Simulation summary

Task: estimate the PBEsol+D3(BJ) result for hexagonal GaS [P63mc].
Answer: hole effective mass (harmonic mean over directions) 0.373 m₀

Task: estimate the PBEsol result for trigonal Ti3GeO8 [P3m1] (remark: doubtful).
Answer: hole effective mass (harmonic mean over directions) 1.307 m₀

Q: What does PBE+D4 give for monoclinic ZnSiO3 [Cm] (under biaxial strain of -1% in the (001) plane) (remark: doubtful)?
A: The hole effective mass (harmonic mean over directions) is 1.460 m₀.

Q: What does PBEsol give for rhombohedral La2ScAlO6 [R-3] ((0001) biaxial strain, ε∥ = +1.6%, ε⊥ = 0)?
A: The hole effective mass (harmonic mean over directions) is 0.996 m₀, the energy relative to the unstrained structure is 7.730 meV atom⁻¹ and the average in-plane normal stress (+ tensile, − compressive) is 6.676 GPa.

Q: What does LDA give for In3Ga5N8 [Pm]?
A: The hole effective mass (harmonic mean over directions) is 0.286 m₀.

Q: What does PBEsol give for ilmenite-type LiNbO3 [R-3]?
A: The hole effective mass (harmonic mean over directions) is 1.753 m₀.

Q: What does PBE give for monoclinic ordered Mg0.125Zn0.875O [Pm] (under biaxial strain of -1.6% in the (010) plane)?
A: The hole effective mass (harmonic mean over directions) is 0.587 m₀, the energy relative to the unstrained structure is 3.671 meV atom⁻¹ and the average in-plane normal stress (+ tensile, − compressive) is -2.720 GPa.

Q: What does r2SCAN give for tetragonal Pb2HfZrO6 [P4/mmm] (remark: doubtful)?
A: The hole effective mass (harmonic mean over directions) is 0.757 m₀.

Q: What does PBE+U give for tetragonal Pb3ZrTi2O9 [P4mm] (under biaxial strain of +1.5% in the (001) plane)?
A: The hole effective mass (harmonic mean over directions) is 0.579 m₀.

Q: What does PBEsol give for tetragonal MgGeO2 [P4mm] (remark: doubtful)?
A: The hole effective mass (harmonic mean over directions) is 1.566 m₀.

Task: estimate the PBEsol result for a 2D sheet of ordered Sn0.5Ge0.5Te (strained +4% along both in-plane axes).
Answer: hole effective mass (harmonic mean over directions) 0.249 m₀, energy relative to the unstrained structure 24.47 meV atom⁻¹ and average in-plane stress (tensile positive) 1.865 N/m

Q: What does PBE+D3(BJ) give for cubic CsPbI3 [Pm-3m] (at 2 GPa)?
A: The hole effective mass (harmonic mean over directions) is 0.079 m₀.